Calculated properties

We ran ωB97M-V//ωB97X-D3(BJ) on gaseous CoCl(OH2) (name: aquachlorocobalt) (remark: not checked against measurements) and found that its adiabatic ionization energy is 7.57 eV.
We ran B2GP-PLYP-D3(BJ)//ωB97X-D3(BJ) on gaseous GaH3 (name: gallium trihydride) (remark: not checked against measurements) and found that its adiabatic ionization energy (the cation is in loosely held pieces) is 10.13 eV, its vertical electron affinity is 0.11 eV, its adiabatic electron affinity is 0.22 eV and its anion vertical detachment energy is 0.77 eV.
When gaseous CCl (name: chloromethylidyne radical) is calculated with B2GP-PLYP-D3(BJ)//ωB97X-D3(BJ), the adiabatic ionization energy is 8.89 eV and the adiabatic electron affinity is 1.18 eV.
When gaseous CF2CFCF2 (name: pentafluoroallyl radical) is calculated with CCSD(T)//ωB97X-D3(BJ), the adiabatic ionization energy is 7.85 eV and the adiabatic electron affinity is 1.51 eV.